vdW-DF-cx run on CaSiN2 (Pna21), P substituting for N (site 1 of 2), 1 in 16 (remark: doubtful: it includes the strain energy of another functional's geometry) finished: energy of substitution = 2.5 eV